DFT results

Q: What does DFT (r2SCAN) give for YO (yttrium monoxide) (No. 164)?
A: The theoretical band gap is 0.82 eV.

Task: estimate the DFT (r2SCAN) result for the (102) surface of BaCuSeF (P4/nmm).
Answer: adsorption energy of whole H2 in r2SCAN -0.09 eV

Task: estimate the r2SCAN+rVV10 result for MnGeF<sub>8</sub> (No. 12).
Answer: formation energy -2.57 eV/atom

Q: What does DFT (r2SCAN) give for NaNbO<sub>3</sub> (sodium niobate) (No. 2)?
A: The density is 3.69 g/cm³, the energy above competing phases is 58 meV/atom and the cohesive energy is 5.89 eV/atom.
In experiments on NaNbO3 (natroniobite), the density is 4.4 g/cm³ (natural mineral, specific gravity).